Calculated properties

Crystal & Space group & Case & Functional & Result \\
\hline
CaMgC$_4$ & Cmmm & - & PBEsol & orientationally averaged electronic relative permittivity ε$_r$,∞ 4.000; static refractive index n(0) averaged over directions 2.000 \\
HfIr$_2$In & P4/mmm & - & rMS-RPBEl & DOS within ~0.2 eV of E$_F$ 0.311 states/eV per atom; ⟨v$_F$⟩ 6.310 10⁵ m/s \\
Rb$_5$AuO$_2$Te & P4/mmm & in the unit cell of Rb$_5$AgO$_2$Te & HISS & calculated electronic band gap 2.76 eV \\
AgPbTeF & P4/nmm & at 3 GPa & LDA & orientationally averaged electronic relative permittivity ε$_r$,∞ 13.04; static refractive index n(0) averaged over directions 3.612 \\